- 4H-SiC in P63mc, Be on Si's site next to Ti on Si's site, 4H polytype, charge -1, spin 1/2, on the hexagonal site of Si and the quasi-cubic site of Si, about C1 symmetry, nucleus: Si with 4 C at 1.86 to 1.90 Å, 1.86 Å from the atom with the most spin, the 2nd highest in isotropic coupling's size of 3 such: r2SCAN on HSE06 geometries site spin magnetisation (Voronoi-cell integration) 0.002 electrons
- bare monoclinic-phase ZrO2 (-111) substrate, surface O atom (bonded to H and 2 Zr; 0.1 Å above the adsorbate-free surface's top heavy atom) beside reacted SiMe3(OH) (split into C3H9OSi (on Zr) and H (on O)), adsorption density 0.75 nm⁻²: r2SCAN+rVV10 (remark: other products may be lower) d_O-H 0.97 angstrom, shortest O–Zr bond length 2.17 angstrom, longest O–Zr bond 2.23 angstrom
- nitrogen-containing SiO2 on the ±(0001) surfaces of 4H-SiC, Si atom (bonded to 2 O at 1.65 to 1.69 Å, 1 N at 1.76 Å and 1 C at 1.90 Å; 1.9 Å from the defect's centre; 2.1 Å into the amorphous SiO2 from the interface at the Si face (0001) of 4H-SiC) at an O vacancy (charge +1; spin moment 1 μB; 2.0 Å into the amorphous SiO2 from the interface at the Si face (0001) of 4H-SiC) in a stack: DFT-HSE06 (remark: one small model of the interface; atoms move off their sites; the carrier is trapped on other atoms nearby) ground-state intrinsic atomic orbital (IAO) charge on the silicon atom 1.56 e
- reconstructed NH2-bearing α-cristobalite SiO2(101) with F in place of 1.2 NH2 per nm², A = 1.63 nm² per surface cell: r2SCAN+rVV10 (remark: from a provisional projection; the surface is metastable, as it has a lower form) baseline mean ICOHP per surviving Si–O back bond, prior to modification, surface Si that goes on to bond 1 added F -8.89 eV, average Si-O back-bond ICOHP after surface modification (unbroken bonds, surface Si with 1 added F) -9.18 eV